First-principles data

Crystal  Space group  System  Theory  Remark  Vineyard attempt frequency [THz]
cubic NiSi2  Fm-3m  paired Ni and Si vacancies  DFT-r2SCAN  not checked against measurements; an unusually large prefactor, for which the harmonic approximation is untested  2700